Computed values

crystal  space group  case  lab value  method  remark  VBM depth below vacuum [eV]
SnPtS2Se2  Pm  sheet, 1 layer  -  DFT (LDA)  doubtful  5.5
zinc-blende SiGe  F-43m  (110) surface, 7.9 Å film, hydrogen-capped  -  PW91+SOC  -  4.6
In2AlAs2Sb  P3m1  (11-20) surface, 8.7 Å film  -  hybrid DFT (HSE06)  -  5.3
(112̄0) AlGaPSb surface  P3m1, #156  6.1 Å thin film  -  DFT (LDA)  -  5.2
(001) SiS₂ surface  Pa3̄, #205  8.5 Å thin film  -  PW91  doubtful: the cells may differ in a second way, such as a distortion that only some of them made, so their differences needn't come from the stated change  5.2
Ge2STe  R3m  (11-20) surface, 8.0 Å film  -  DFT (LDA)  -  5.0
Sn2Ge3  C2/m  (100) surface, 6.2 Å film, hydrogen-capped  -  vdW-DF-C09  -  4.8
(112̄0) ZnMgO₂ surface  P6̄m2, #187  8.8 Å thin film  -  revPBE+D3(BJ)  -  4.8
In₂SeS  Cm, #8  2D sheet, 1-layer slab  -  revPBE+D3(BJ)  doubtful  6.0
GeS₂  P4₂/nmc, #137  2D sheet, number of layers: 3  -  DFT (LDA)  -  5.8
ZrSSe  P-3m1  sheet, 1 layer  -  revPBE  -  6.4
GaInSSe  -  2D sheet  -  DFT (LDA)  doubtful  5.8
Sb₂Se₃  -  germanium incorporated on the antimony sublattice (6-fold site) in a sheet, Ge doping level: 12.5%  -  DFT (r2SCAN)  doubtful  5.2
alpha-quartz SiO2  P3221  (0001) surface, 10.9 Å film  SiO2 (amorphous): ionisation energy = 9.4 eV  DFT (PBEsol)  -  8.4
(112̄0) AlGaB₂N₄ surface  P3m1, #156  5.8 Å thin film  -  RPBE  -  4.9
MoW₂S₃Se₃  Cm, #8  2D sheet, 1-layer slab  -  HSE06@PBE  doubtful  5.5